{"compound": "tetragonal SrRh2P2", "space_group": "I4/mmm, No. 139", "method": "TPSS", "electronic density of states near the Fermi level (within about 0.2 eV) [states/eV per atom]": 0.570}
{"compound": "tetragonal LiY2Ag", "space_group": "P4/mmm, No. 123", "method": "r2SCAN+SOC", "electronic density of states near the Fermi level (within about 0.2 eV) [states/eV per atom]": 0.709, "mean Fermi speed [10⁵ m/s]": 4.052}